DFT results

TlCu2I3 in Cmcm, #63; r2SCAN+rVV10; volume per atom: 31.3 A^3/atom